Task: estimate the r2SCAN result for VAlB [Cmcm].
Answer: ΔE<sub>f</sub> -0.58 eV/atom